Computed values

Formula, Symmetry, Theory, Atomic volume [Å3/atom]
monoclinic Nb3 O6 Y1, Cm, PBEsol, 13